First-principles data

crystal	space group	system	theory	calculated energy band gap [eV]	measured
ZrSi3O8	P3	P = 1.5 GPa	rSCAN	5.70	-
Sc2InN3	I4/mmm	-	PBE	0.58	-
AgAsO3	C2/c	strained +3.6% in shear between [100] and [010]	PBE0@PBE	2.99	-
arsenic(III) iodide (AsI3)	R-3	-	HSE06@PBE	2.70	band gap 2.54 eV (single crystal, linear extrapolation to 0 K)